DFT results

Task: estimate the ωB97M-V//ωB97X-D3(BJ) result for the gas-phase dissociation InMe(OH)⁺ → InMe⁺ + OH (remark: not checked against measurements).
Answer: dissociation energy at 0 K 3.19 eV

Task: estimate the ωB97M-V//ωB97X-D3(BJ) result for the gas-phase dissociation ScH3⁻ → ScH2⁻ + H (remark: not checked against measurements; spin-contaminated).
Answer: dissociation energy at 0 K 3.25 eV

Q: What does ωB97M-V//ωB97X-D3(BJ) give for the gas-phase dissociation SnEtCl⁺ → SnEt + Cl⁺ (remark: not checked against measurements)?
A: The dissociation energy at 0 K is 8.86 eV.

Task: estimate the ωB97M-V//ωB97X-D3(BJ) result for the breakup of the free negative ion RuBr(CO)3⁻ into Ru(CO)3⁻ and Br fragments (remark: not checked against measurements; unsure, as CCSD(T) disagrees).
Answer: dissociation energy at 0 K 4.12 eV

Q: What does ωB97M-V//ωB97X-D3(BJ) give for F loss from CoF(OH)⁺ to give Co(OH)⁺ in the gas phase (remark: not checked against measurements)?
A: The dissociation energy at 0 K is 3.13 eV.

Q: What does ωB97M-V//ωB97X-D3(BJ) give for loss of F⁺ from gas-phase AlF2Br⁺ leaving neutral AlFBr (remark: not checked against measurements)?
A: The dissociation energy at 0 K is 12.80 eV.

Q: What does ωB97M-V//ωB97X-D3(BJ) give for the gas-phase dissociation RhCp(OH2)⁻ (in loosely held pieces) → Rh(OH2)⁻ (as loosely held pieces) + Cp (remark: not checked against measurements)?
A: The dissociation energy at 0 K is 2.78 eV.

Q: What does ωB97M-V//ωB97X-D3(BJ) give for gas-phase elimination of the CF3⁻ anion from C3F6⁻ to leave C2F3 (parent molecule: hexafluoropropene) (remark: not checked against measurements)?
A: The dissociation energy at 0 K is 3.23 eV.

Q: What does ωB97M-V//ωB97X-D3(BJ) give for the gas-phase dissociation InMe2(dmae)⁻ (rearranged) → InMe2 + dmae⁻ (dmae: 2-dimethylaminoethoxo) (remark: not checked against measurements; the ion is at best metastable; a dipole-bound anion wouldn't show in this basis)?
A: The dissociation energy at 0 K is 2.19 eV.

Task: estimate the ωB97M-V//ωB97X-D3(BJ) result for the gas-phase dissociation AuCl(PMe3)⁺ → AuCl⁺ + PMe3 (remark: not checked against measurements).
Answer: dissociation energy at 0 K 4.37 eV

Task: estimate the ωB97M-V//ωB97X-D3(BJ) result for the gas-phase dissociation WO2(OH)(OtBu)⁻ → WO2(OtBu) + OH⁻ (remark: not checked against measurements).
Answer: dissociation energy at 0 K 4.40 eV

Q: What does ωB97M-V//ωB97X-D3(BJ) give for loss of Cl⁺ from gas-phase FeCl(CO)4⁺ leaving neutral Fe(CO)4 (remark: not checked against measurements; far from the other functionals; a ground state's spin is unsure)?
A: The dissociation energy at 0 K is 8.31 eV.

Task: estimate the ωB97M-V//ωB97X-D3(BJ) result for the gas-phase dissociation Rh(EtCp)2⁻ → Rh(EtCp)⁻ + EtCp (remark: not checked against measurements; a ground state's spin is unsure).
Answer: dissociation energy at 0 K 3.54 eV

Q: What does ωB97M-V//ωB97X-D3(BJ) give for the gas-phase dissociation SF2Cl⁺ → SF2 + Cl⁺ (remark: not checked against measurements)?
A: The dissociation energy at 0 K is 6.00 eV.

Q: What does ωB97M-V//ωB97X-D3(BJ) give for the gas-phase dissociation IrCp(CO)(PF3)⁺ → IrCp(PF3) + CO⁺ (remark: not checked against measurements; a ground state's spin is unsure)?
A: The dissociation energy at 0 K is 9.77 eV.

Q: What does ωB97M-V//ωB97X-D3(BJ) give for the gas-phase dissociation HfMeF3⁻ → HfF3⁻ + CH3 (remark: not checked against measurements)?
A: The dissociation energy at 0 K is 2.33 eV.

Task: estimate the ωB97M-V//ωB97X-D3(BJ) result for the gas-phase dissociation GeH2⁺ (in loosely held pieces) → GeH + H⁺ (remark: not checked against measurements).
Answer: dissociation energy at 0 K 7.61 eV

Q: What does ωB97M-V//ωB97X-D3(BJ) give for SiF3⁺ formation via neutral loss of OCH2CF3 from SiF3(OCH2CF3)⁺ in the gas phase (remark: not checked against measurements)?
A: The dissociation energy at 0 K is 3.06 eV.

Q: What does ωB97M-V//ωB97X-D3(BJ) give for the gas-phase dissociation ZnEtCl⁻ → ZnEt⁻ + Cl (remark: not checked against measurements)?
A: The dissociation energy at 0 K is 4.08 eV.

Q: What does ωB97M-V//ωB97X-D3(BJ) give for the gas-phase dissociation SbF5⁺ → SbF4⁺ + F (remark: not checked against measurements)?
A: The dissociation energy at 0 K is 0.27 eV.

Q: What does ωB97M-V//ωB97X-D3(BJ) give for gas-phase Cl⁻ elimination from NH2Cl⁻ (a complex of weakly interacting fragments) to form NH2 (remark: not checked against measurements)?
A: The dissociation energy at 0 K is 0.45 eV.

Task: estimate the ωB97M-V//ωB97X-D3(BJ) result for the separation of Hf(OH)⁺ into Hf⁺ and OH fragments in vacuum (remark: not checked against measurements; spin-contaminated; an atom's spin-orbit lowering may be too small).
Answer: dissociation energy at 0 K 5.67 eV

Q: What does ωB97M-V//ωB97X-D3(BJ) give for the gas-phase dissociation SiI4⁺ (rearranged) → SiI3⁺ + I (remark: not checked against measurements)?
A: The dissociation energy at 0 K is 0.84 eV.

Task: estimate the ωB97M-V//ωB97X-D3(BJ) result for loss of Br⁺ from gas-phase PtBr(CO)⁺ leaving neutral Pt(CO) (remark: not checked against measurements).
Answer: dissociation energy at 0 K 4.77 eV

Task: estimate the ωB97M-V//ωB97X-D3(BJ) result for the gas-phase dissociation Mg(OH)(OiPr)⁺ → Mg(OH) + OiPr⁺ (rearranged) (remark: not checked against measurements).
Answer: dissociation energy at 0 K 0.80 eV

Task: estimate the ωB97M-V//ωB97X-D3(BJ) result for the gas-phase dissociation HfEtCl⁻ → HfCl + C2H5⁻ (remark: not checked against measurements).
Answer: dissociation energy at 0 K 3.87 eV

Task: estimate the ωB97M-V//ωB97X-D3(BJ) result for the gas-phase dissociation BH2(NHMe)⁺ → BH(NHMe) + H⁺ (remark: not checked against measurements).
Answer: dissociation energy at 0 K 8.29 eV

Q: What does ωB97M-V//ωB97X-D3(BJ) give for the gas-phase dissociation BH(OMe)⁺ → BH⁺ + OCH3 (remark: not checked against measurements)?
A: The dissociation energy at 0 K is 8.52 eV.

Q: What does ωB97M-V//ωB97X-D3(BJ) give for the gas-phase dissociation AlH(NHMe)⁺ → AlH + NHMe⁺ (rearranged) (remark: not checked against measurements)?
A: The dissociation energy at 0 K is 1.92 eV.

Task: estimate the ωB97M-V//ωB97X-D3(BJ) result for the gas-phase dissociation MoO(Me-amd)2⁺ → Mo(Me-amd)2⁺ + O (Me-amd: N,N'-dimethylacetamidinato) (remark: not checked against measurements).
Answer: dissociation energy at 0 K 6.64 eV

Q: What does ωB97M-V//ωB97X-D3(BJ) give for the gas-phase reaction RuBr(CO)4⁻ → RuBr(CO)3⁻ + CO (remark: not checked against measurements)?
A: The dissociation energy at 0 K is 1.00 eV.

Q: What does ωB97M-V//ωB97X-D3(BJ) give for the gas-phase dissociation IrCp(N2)⁺ → IrCp + N2⁺ (remark: not checked against measurements)?
A: The dissociation energy at 0 K is 10.76 eV.